DFT results

r2SCAN+rVV10 predicts that cubic intermetallic NaSrHgBi (space group F4̄3m) has a G-modulus of 17 GPa and a tensile modulus of 44 GPa.
r2SCAN gives orthorhombic dysprosium nickel silicide DyNiSi (space group Pnma) a G-modulus of 66 GPa and a tensile modulus of 166 GPa.
r2SCAN predicts that monoclinic Zr₅Al₂SiN (space group Cc) has a G-modulus of 88 GPa and a tensile modulus of 216 GPa.
r2SCAN gives cubic intermetallic Li₂ZnGa (space group F4̄3m) a G-modulus of 39 GPa and a tensile modulus of 94 GPa.
r2SCAN gives tetragonal cadmium zinc oxide CdZn₄O₅ (space group I4̄) a G-modulus of 34 GPa and a tensile modulus of 95 GPa.
r2SCAN predicts that tetragonal platinum indium arsenide Pt₅InAs (space group P4/mmm) has a G-modulus of 64 GPa and a tensile modulus of 175 GPa.
r2SCAN predicts that trigonal intermetallic Sc₃ZrTc₈ (space group P3m1) has a G-modulus of 31 GPa and a tensile modulus of 90 GPa.
r2SCAN gives orthorhombic Zr₂O₃S (space group Pca2₁) a G-modulus of 94 GPa and a tensile modulus of 242 GPa.
r2SCAN predicts that tetragonal lutetium osmium silicide LuOsSi₃ (space group I4mm) has a G-modulus of 52 GPa and a tensile modulus of 138 GPa.
r2SCAN+U gives orthorhombic sodium lead nickel oxide Na₂PbNiO₄ (space group Pbcm) a G-modulus of 52 GPa and a tensile modulus of 135 GPa.
r2SCAN gives cubic Ga₄GeAs₃ (space group P4̄3m) a G-modulus of 23 GPa and a tensile modulus of 62 GPa.
r2SCAN gives tetragonal intermetallic CuAuAl₄ (space group P4/mmm) a G-modulus of 53 GPa and a tensile modulus of 136 GPa.
r2SCAN predicts that cubic strontium molybdate(IV) (space group Pm3̄m) has a G-modulus of 88 GPa and a tensile modulus of 228 GPa. In experiments on SrMoO3 (Pm-3m), the shear modulus is 70 GPa (cubic perovskite).
r2SCAN predicts that trigonal calcium zinc aluminum germanide CaZnAlGe₂ (space group P3m1) has a G-modulus of 29 GPa and a tensile modulus of 74 GPa.
PBEsol gives TaCrGe (space group P-62m) a G-modulus of 111 GPa and a tensile modulus of 287 GPa.
r2SCAN predicts that cubic antiperovskite Mg₃PN has a G-modulus of 86 GPa and a tensile modulus of 200 GPa.
r2SCAN predicts that monoclinic Si₂₉C₃₁ (space group Cm) has a G-modulus of 205 GPa and a tensile modulus of 475 GPa.
r2SCAN predicts that Au5HgSi (space group P4/mmm) has a G-modulus of 19 GPa and a tensile modulus of 55 GPa.
r2SCAN gives Be2Si5N8 (space group Pmn21) a G-modulus of 155 GPa and a tensile modulus of 375 GPa.
r2SCAN predicts that triclinic potassium thallium rhenium oxide KTlRe₂O₈ (space group P1) has a G-modulus of 8 GPa and a tensile modulus of 22 GPa.
r2SCAN gives hexagonal nickel manganese sulfide Ni₂MnS₃ (space group P6₃/mmc) a G-modulus of 53 GPa and a tensile modulus of 135 GPa.
r2SCAN+U gives monoclinic potassium nickel cobalt oxide KNi₂CoO₆ (space group C2/m) a G-modulus of 41 GPa and a tensile modulus of 104 GPa.
r2SCAN predicts that Sm6ReO12 (space group P21/c) has a G-modulus of 56 GPa and a tensile modulus of 147 GPa.
r2SCAN gives LiUN2 (space group I41/amd) a G-modulus of 69 GPa and a tensile modulus of 181 GPa.
r2SCAN predicts that monoclinic Si₄P₄SeS (space group Cm) has a G-modulus of 36 GPa and a tensile modulus of 86 GPa.
r2SCAN gives monoclinic HgSi₂O₅ (space group P2₁/c) a G-modulus of 16 GPa and a tensile modulus of 38 GPa.
r2SCAN+rVV10 gives monoclinic Cu₂HgSnTe₃S (space group Cm) a G-modulus of 21 GPa and a tensile modulus of 55 GPa.
r2SCAN+rVV10 gives cubic SiPF₇ (space group P2₁3) a G-modulus of 6 GPa and a tensile modulus of 15 GPa.
r2SCAN predicts that orthorhombic hafnium germanide HfGe (space group Pnma) has a G-modulus of 72.5 GPa and a tensile modulus of 185 GPa.
r2SCAN predicts that hexagonal lutetium cobalt germanide LuCoGe (space group P6̄2m) has a G-modulus of 73 GPa and a tensile modulus of 178 GPa.
r2SCAN gives monoclinic barium aluminum vanadium oxide Ba₄AlVO₈ (space group Pc) a G-modulus of 33 GPa and a tensile modulus of 84 GPa.
r2SCAN predicts that rhombohedral cesium barium tungsten oxide Cs₂BaW₂O₈ (space group R3̄m) has a G-modulus of 13 GPa and a tensile modulus of 34 GPa.